First-principles data

crystal  space group  case  theory  remark  least vertical distance from the electrons' band to the next, near its edge, in HSE06 [eV]
InZnMgBiO6  R3  carriers: electrons  HSE06 hybrid DFT  or more  3
Ga3InO6  P-1  -  HSE06 hybrid DFT  or more  3